Calculated properties

Formula & Symmetry & Method & Remark & Result \\
\hline
orthorhombic CSi7 & Pmm2, orthorhombic & r2SCAN & - & Voigt–Reuss–Hill shear modulus 80.54 GPa; Young's modulus (Voigt–Reuss–Hill average) 194.1 GPa; Poisson's ratio (Voigt–Reuss–Hill average) 0.205; empirically predicted hardness HV 12.16 GPa; longitudinal wave speed cL in a polycrystal 9.305 km s⁻¹; speed of sound (shear waves, polycrystal) 5.668 km s⁻¹ \\
KNbSe3 & R-3 & MACE-MPA-0 (machine-learned potential) & doubtful & Voigt–Reuss–Hill shear modulus 6.38 GPa; Young's modulus (Voigt–Reuss–Hill average) 17.30 GPa; Poisson's ratio (Voigt–Reuss–Hill average) 0.355; longitudinal wave speed cL in a polycrystal 2.707 km s⁻¹; speed of sound (shear waves, polycrystal) 1.283 km s⁻¹; Debye temperature (elastic) 135.9 K \\
orthorhombic Ti-Ru-Rh-Al compound TiRu2RhAl2 & Cmmm, orthorhombic & MACE-MPA-0 (machine-learned potential) & - & Voigt–Reuss–Hill shear modulus 120.4 GPa; Young's modulus (Voigt–Reuss–Hill average) 306.0 GPa; Poisson's ratio (Voigt–Reuss–Hill average) 0.271; longitudinal wave speed cL in a polycrystal 6.877 km s⁻¹; speed of sound (shear waves, polycrystal) 3.855 km s⁻¹; Debye temperature (elastic) 531.3 K \\
trigonal CsInRuH6 (cesium indium ruthenium hydride) & P312, trigonal & r2SCAN & - & Voigt–Reuss–Hill shear modulus 9.03 GPa; Young's modulus (Voigt–Reuss–Hill average) 25.18 GPa; elastic modulus C11 92.01 GPa; elastic modulus C12 46.99 GPa; elastic modulus C13 10.43 GPa \\
Ti2Nb2VFe & C2/m & PET-OMat-S (machine-learned potential) & - & Voigt–Reuss–Hill shear modulus 60.94 GPa; Young's modulus (Voigt–Reuss–Hill average) 162.3 GPa; maximum zone-centre phonon frequency ω_max of the modelled cell 364.7 cm⁻¹; energy relative to the composition-weighted average of Ti2V3Fe and Ti2Nb3Fe in their R-3m forms 19.26 meV/atom; Poisson's ratio (Voigt–Reuss–Hill average) 0.332; longitudinal wave speed cL in a polycrystal 6.048 km s⁻¹ \\
monoclinic Cu2In2TeS3 & C2, monoclinic & PET-OMAD-S (machine-learned potential) & - & Voigt–Reuss–Hill shear modulus 22.25 GPa; Young's modulus (Voigt–Reuss–Hill average) 59.89 GPa; maximum zone-centre phonon frequency ω_max of the modelled cell 298.1 cm⁻¹; energy relative to the composition-weighted average of CuInS2 and CuInTe2 in their I-42d forms 20.82 meV/atom; Poisson's ratio (Voigt–Reuss–Hill average) 0.346; longitudinal wave speed cL in a polycrystal 4.217 km s⁻¹ \\
AgIn3As2Te2 & P-4m2 & PET-OMat-S (machine-learned potential) & - & Voigt–Reuss–Hill shear modulus 18.25 GPa; Young's modulus (Voigt–Reuss–Hill average) 47.73 GPa; elastic modulus C11 68.98 GPa; elastic modulus C12 21.65 GPa; elastic modulus C13 33.49 GPa; elastic modulus C33 57.34 GPa \\
rhombohedral GaAlS3 (gallium aluminum sulfide) & R32, rhombohedral & PET-OMAD-S (machine-learned potential) & - & Voigt–Reuss–Hill shear modulus 41.37 GPa; Young's modulus (Voigt–Reuss–Hill average) 108.4 GPa; elastic modulus C11 162.2 GPa; elastic modulus C12 73.04 GPa; elastic modulus C13 56.71 GPa; elastic modulus C33 161.4 GPa \\
RbGaGeBrCl5 & P1 & MACE-MPA-0 (machine-learned potential) & - & Voigt–Reuss–Hill shear modulus 5.27 GPa; Young's modulus (Voigt–Reuss–Hill average) 13.95 GPa; maximum zone-centre phonon frequency ω_max of the modelled cell 280.2 cm⁻¹; Poisson's ratio (Voigt–Reuss–Hill average) 0.324; longitudinal wave speed cL in a polycrystal 2.727 km s⁻¹; speed of sound (shear waves, polycrystal) 1.393 km s⁻¹ \\
Al3B2P5 & R3m & PET-MAD-S 1.6 (machine-learned potential) & - & Voigt–Reuss–Hill shear modulus 65.68 GPa; Young's modulus (Voigt–Reuss–Hill average) 160.6 GPa; elastic modulus C11 175.3 GPa; elastic modulus C12 44.73 GPa; elastic modulus C13 47.11 GPa; elastic modulus C33 250.9 GPa \\
tetragonal YPd2Si2 (yttrium palladium silicide) & I4/mmm, tetragonal & PET-OMAD-S (machine-learned potential) & - & Voigt–Reuss–Hill shear modulus 52.53 GPa; Young's modulus (Voigt–Reuss–Hill average) 139.3 GPa; elastic modulus C11 190.9 GPa; elastic modulus C12 77.35 GPa; elastic modulus C13 118.7 GPa; elastic modulus C33 208.7 GPa \\
Ta5TiN6 & Imm2 & PET-MAD-S 1.6 (machine-learned potential) & - & Voigt–Reuss–Hill shear modulus 174.7 GPa; Young's modulus (Voigt–Reuss–Hill average) 432.7 GPa; Poisson's ratio (Voigt–Reuss–Hill average) 0.238; longitudinal wave speed cL in a polycrystal 6.330 km s⁻¹; speed of sound (shear waves, polycrystal) 3.711 km s⁻¹; Debye temperature (elastic) 545.8 K \\
orthorhombic AlSnSeS & Ima2, orthorhombic & MACE-MPA-0 (machine-learned potential) & - & Voigt–Reuss–Hill shear modulus 19.86 GPa; Young's modulus (Voigt–Reuss–Hill average) 50.11 GPa; maximum zone-centre phonon frequency ω_max of the modelled cell 437.7 cm⁻¹; energy relative to the composition-weighted average of AlSnS2 and AlSnSe2 in their I4/mcm forms -0.387 meV/atom; Poisson's ratio (Voigt–Reuss–Hill average) 0.262; longitudinal wave speed cL in a polycrystal 3.812 km s⁻¹ \\
monoclinic Sr9PN5 & Cm, monoclinic & PBEsol & - & Voigt–Reuss–Hill shear modulus 18.38 GPa; Young's modulus (Voigt–Reuss–Hill average) 48.48 GPa; maximum zone-centre phonon frequency ω_max of the modelled cell 462.1 cm⁻¹; energy relative to the composition-weighted average of Sr3N2 and Sr3P2 in their C2/m forms 25.22 meV/atom; Poisson's ratio (Voigt–Reuss–Hill average) 0.319; longitudinal wave speed cL in a polycrystal 3.993 km s⁻¹ \\
rhombohedral Hf-V-Mn compound Hf2V3Mn & R-3m, rhombohedral & PET-OMat-S (machine-learned potential) & - & Voigt–Reuss–Hill shear modulus 45.02 GPa; Young's modulus (Voigt–Reuss–Hill average) 123.1 GPa; elastic modulus C11 211.1 GPa; elastic modulus C12 117.4 GPa; elastic modulus C13 122.2 GPa; elastic modulus C33 247.4 GPa \\
trigonal InGa5As3Sb3 & P3m1, trigonal & PET-MAD-S 1.6 (machine-learned potential) & - & Voigt–Reuss–Hill shear modulus 32.33 GPa; Young's modulus (Voigt–Reuss–Hill average) 81.04 GPa; elastic modulus C11 101.9 GPa; elastic modulus C12 33.86 GPa; elastic modulus C13 26.85 GPa; elastic modulus C33 114.0 GPa \\
tetragonal BaSrF4 (barium strontium fluoride) & P4/mmm, tetragonal & SevenNet-l3i5 (machine-learned potential) & - & Voigt–Reuss–Hill shear modulus 28.79 GPa; Young's modulus (Voigt–Reuss–Hill average) 74.93 GPa; elastic modulus C11 99.03 GPa; elastic modulus C12 43.70 GPa; elastic modulus C13 42.86 GPa; elastic modulus C33 109.0 GPa \\
triclinic Ag2HgGeTeSSe2 & P1, triclinic & PBEsol & - & Voigt–Reuss–Hill shear modulus 14.06 GPa; Young's modulus (Voigt–Reuss–Hill average) 38.25 GPa; maximum zone-centre phonon frequency ω_max of the modelled cell 330.6 cm⁻¹; energy relative to the composition-weighted average of Ag2HgGeS2Se2 and Ag2HgGeTe2Se2 in their C2 forms 7.511 meV/atom; Poisson's ratio (Voigt–Reuss–Hill average) 0.360; longitudinal wave speed cL in a polycrystal 3.169 km s⁻¹ \\
Ga3P2Sb & Imm2 & r2SCAN & - & Voigt–Reuss–Hill shear modulus 48.44 GPa; Young's modulus (Voigt–Reuss–Hill average) 119.2 GPa; Poisson's ratio (Voigt–Reuss–Hill average) 0.230; empirically predicted hardness HV 7.315 GPa; longitudinal wave speed cL in a polycrystal 5.385 km s⁻¹ \\
cubic K2BiIO6 & Fm-3m, cubic & PBEsol & - & Voigt–Reuss–Hill shear modulus 60.46 GPa; Young's modulus (Voigt–Reuss–Hill average) 154.3 GPa; elastic modulus C11 244.5 GPa; elastic modulus C12 49.76 GPa; elastic modulus C44 43.50 GPa; Poisson's ratio (Voigt–Reuss–Hill average) 0.276 \\
monoclinic K4SSe & C2/m, monoclinic & rVV10 & - & Voigt–Reuss–Hill shear modulus 6.04 GPa; Young's modulus (Voigt–Reuss–Hill average) 16.55 GPa; Poisson's ratio (Voigt–Reuss–Hill average) 0.370; longitudinal wave speed cL in a polycrystal 3.446 km s⁻¹; speed of sound (shear waves, polycrystal) 1.565 km s⁻¹ \\
SrLaPS & R3m & SevenNet-0 (machine-learned potential) & - & Voigt–Reuss–Hill shear modulus 27.07 GPa; Young's modulus (Voigt–Reuss–Hill average) 70.02 GPa; elastic modulus C11 91.60 GPa; elastic modulus C12 38.36 GPa; elastic modulus C13 40.42 GPa; elastic modulus C33 86.10 GPa \\
ScRhPtSn & I-4m2 & PET-MAD-S 1.6 (machine-learned potential) & - & Voigt–Reuss–Hill shear modulus 45.54 GPa; Young's modulus (Voigt–Reuss–Hill average) 123.6 GPa; elastic modulus C11 194.7 GPa; elastic modulus C12 95.85 GPa; elastic modulus C13 136.9 GPa; elastic modulus C33 179.9 GPa \\
Sr2AgAuO4 & C2/m & MACE-MPA-0 (machine-learned potential) & - & Voigt–Reuss–Hill shear modulus 29.71 GPa; Young's modulus (Voigt–Reuss–Hill average) 78.68 GPa; Poisson's ratio (Voigt–Reuss–Hill average) 0.324; longitudinal wave speed cL in a polycrystal 4.054 km s⁻¹; speed of sound (shear waves, polycrystal) 2.069 km s⁻¹; Debye temperature (elastic) 272.4 K \\